Computed values

RuMn3Ag2 [Pm] by PET-OMat-S (machine-learned potential) (remark: doubtful) -> shear modulus (VRH average) 32.57 GPa, polycrystalline Young's modulus (Hill) 88.35 GPa, VRH Poisson's ratio 0.356, longitudinal sound velocity vl (polycrystalline) 4.115 km/s, polycrystalline transverse sound velocity 1.944 km/s, Debye characteristic temperature from elastic data 261.4 K
In4GaScP6 [Pmm2] by PET-OMAD-S (machine-learned potential) -> shear modulus (VRH average) 24.02 GPa, polycrystalline Young's modulus (Hill) 64.35 GPa, VRH Poisson's ratio 0.339, longitudinal sound velocity vl (polycrystalline) 4.799 km/s, polycrystalline transverse sound velocity 2.366 km/s, Debye characteristic temperature from elastic data 272.3 K
ZnIr7 [No. 225] by DFT (PBEsol) -> shear modulus (VRH average) 181.7 GPa, polycrystalline Young's modulus (Hill) 464.4 GPa, C11 510.4 GPa, C12 267.3 GPa, C44 237.9 GPa, VRH Poisson's ratio 0.278
TiCr2Ag9 [P4/mmm], on the lattice of TiCr2Pt9 by MACE-MPA-0 (machine-learned potential) -> shear modulus (VRH average) 52.72 GPa, polycrystalline Young's modulus (Hill) 145.6 GPa, C11 237.2 GPa, C12 186.6 GPa, C13 189.1 GPa, C33 237.2 GPa